Simulation summary

When Sc4NS3 (Cmmm) is calculated with DFT-r2SCAN, the wavelength of the dip in R(λ) is 450 nm and the reflectance at the dip is 16 %.
We ran DFT-r2SCAN on CrFeNi (I4mm, No. 107) and found that its wavelength of the dip in R(λ) is 460 nm and its reflectance at the dip is 55 %.
We ran DFT-r2SCAN on Ca3ZrNb2N6 (C2/m, No. 12) and found that its wavelength of the dip in R(λ) is 720 nm and its reflectance at the dip is 8 %.
When YScMo2 (P4mm, No. 99) is calculated with DFT-r2SCAN, the wavelength of the dip in R(λ) is 470 nm and the reflectance at the dip is 49 %.
When Sc2ZrCuO (P4/mmm, No. 123) is calculated with DFT-r2SCAN, the wavelength of the dip in R(λ) is 570 nm and the reflectance at the dip is 47 %.
When Sc4NbRh5 (P4/mmm, No. 123) is calculated with DFT-r2SCAN, the wavelength of the dip in R(λ) is 430 nm and the reflectance at the dip is 34 %.
When Ir2Te2BrCl (Pmm2) is calculated with r²SCAN+rVV10, the wavelength of the dip in R(λ) is 480 nm and the reflectance at the dip is 31 %.
We ran DFT-r2SCAN on Sr2AuSi (P2_1/m, No. 11) and found that its wavelength of the dip in R(λ) is 460 nm and its reflectance at the dip is 33 %.
When Ni2TiGa (P63/mmc) is calculated with DFT-r2SCAN, the wavelength of the dip in R(λ) is 450 nm and the reflectance at the dip is 46 %.
When Ru5InSi4 (P4/mmm, No. 123) is calculated with DFT-r2SCAN, the wavelength of the dip in R(λ) is 720 nm and the reflectance at the dip is 40 %.
When CaCo2CP (Cmcm, No. 63) is calculated with DFT-r2SCAN, the wavelength of the dip in R(λ) is 510 nm and the reflectance at the dip is 47 %.
We ran DFT-r2SCAN on ScRh4CuGa2 (P4/mmm, No. 123) and found that its wavelength of the dip in R(λ) is 630 nm and its reflectance at the dip is 49 %.
We ran DFT-r2SCAN on La2Au3ZnSi4 (P-4m2, No. 115) and found that its wavelength of the dip in R(λ) is 660 nm and its reflectance at the dip is 49 %.
When V3Sn (Pm-3n, No. 223) is calculated with DFT-r2SCAN, the wavelength of the dip in R(λ) is 460 nm and the reflectance at the dip is 52 %.
We ran DFT-r2SCAN on Mg8RhCu2 (C2/m, No. 12) and found that its wavelength of the dip in R(λ) is 630 nm and its reflectance at the dip is 67 %.
When C15 ZrCo2 (Fd-3m, No. 227) is calculated with DFT-r2SCAN, the wavelength of the dip in R(λ) is 470 nm and the reflectance at the dip is 58 %.